Computed values

NaCaVO4 [Cmcm] by DFT (r2SCAN) -> nearest neighbours (V–O) 1.68 Å, nearest neighbours (Na–O) 2.29 Å, nearest neighbours (Ca–O) 2.32 Å
tetragonal Cu1 Ga1 Te4 Zn2 [I-42m] by r2SCAN+rVV10 -> nearest neighbours (Cu–Te) 2.56 Å, nearest neighbours (Ga–Te) 2.63 Å, nearest neighbours (Zn–Te) 2.63 Å
quartz-type boron arsenate by DFT (r2SCAN) -> nearest neighbours (B–O) 1.47 Å, nearest neighbours (As–O) 1.68 Å
Hg(OH)F [P212121] by DFT (r2SCAN) -> nearest neighbours (O–H) 1.01 Å, nearest neighbours (H–F) 1.49 Å, nearest neighbours (Hg–O) 2.11 Å
tetragonal Ba1 In2 La2 O7 [P4₂/mnm] by DFT (r2SCAN) -> nearest neighbours (In–O) 2.12 Å, nearest neighbours (La–O) 2.31 Å, nearest neighbours (Ba–O) 2.76 Å
monoclinic Al1 N3 Si1 Sr1 [P2₁] by DFT (r2SCAN) -> nearest neighbours (Si–N) 1.71 Å, nearest neighbours (Al–N) 1.85 Å, nearest neighbours (Sr–N) 2.63 Å
tetragonal Mg1 S4 Zn3 [I-42m] by DFT (r2SCAN) -> nearest neighbours (Zn–S) 2.34 Å, nearest neighbours (Mg–S) 2.43 Å
orthorhombic zinc phosphinate [Pmma] by r2SCAN+rVV10 -> nearest neighbours (H–P) 1.41 Å, nearest neighbours (P–O) 1.51 Å, nearest neighbours (Zn–O) 2.00 Å